Calculations on the reaction of MoCl<sub>5</sub>(g) with 5/3 (CH<sub>3</sub>)<sub>3</sub>CNH<sub>2</sub>(g) to form Mo(s), 5/3 CH<sub>3</sub>C(CH<sub>2</sub>)CH<sub>3</sub>(g), 5/6 N<sub>2</sub>(g) and 5 HCl(g) with ωB97M-V with measured sublimation enthalpies (remark: this method missed its lab check) yield a 298 K reaction enthalpy of 0.91 eV.

Calculations on the reaction Ru(Me-amd)2(CO)2(g) + 10 N2O(g) → Ru(s) + 6 CO2(g) + 4 HCN(g) + 7 H2(g) + 10 N2(g) (Me-amd: N,N'-dimethylacetamidinate) with ωB97M(2) with measured sublimation enthalpies (remark: the same calculation in ωB97M-V missed its lab check) yield a 298 K reaction enthalpy of -24.24 eV.

With ωB97M(2) with measured sublimation enthalpies and rev-vdW-DF2's formation energy of the solid, we obtain for the reaction 3 Rh(acac)(CO)2(g) + 4/3 Si3H8(g) → Rh3Si4(s) + 3 CH3CCH(g) + 3 CH2CO(g) + 6 CO(g) + 23/6 H2(g) + 3 H2O(g) (acac: acetylacetonate) (remark: the same calculation in ωB97M-V missed its lab check) a 298 K reaction enthalpy of 4.59 eV.

With ωB97M(2) with measured sublimation enthalpies, we obtain for the reaction Rh(EtCp)(cod)(g) + 39/2 HCHO(g) → Rh(s) + 39/2 CO(g) + 15 CH4(g) (cod: 1,5-cyclooctadiene) (remark: the same calculation in ωB97M-V missed its lab check) a 298 K reaction enthalpy of -13.48 eV.